Crystal & System & Method & Remark & Result \\
\hline
pristine TiN(100) & MoCl5 adsorbed on a full inhibitor layer of butylphosphonic acid (bound by BuPO3H2 → PC4H10O3* + ½ H2; 5.6 per nm²), 1.78 nm² cell & r2SCAN+rVV10 & the adsorbed precursor is ionized, so this holds only at about one per cell & nearest-neighbour distance from the molecule's Cl to inhibitor H 2.61 angstrom; height of the precursor Mo atom above the topmost heavy atom of the undisturbed layer 2.7 angstrom; total Bader charge of the adsorbed molecule -0.63 e \\
bare tungsten(110) & HfCl4 adsorbed on a full inhibitor layer of trimethylamine (bound by NMe3 → C3H8N* + ½ H2; 3.4 per nm²), less one molecule per cell,, 1.48 nm² cell & r2SCAN+rVV10 & - & nearest-neighbour distance from the molecule's Cl to inhibitor H 2.75 angstrom; height of the precursor Hf atom above the topmost heavy atom of the undisturbed layer 2.2 angstrom; total Bader charge of the adsorbed molecule -0.12 e \\